First-principles data

Q: What does PBEsol give for Cd₂Ca₅ in C2/c?
A: The average distance from the Cd site to its 8 nearest neighbors is 3.285 Å.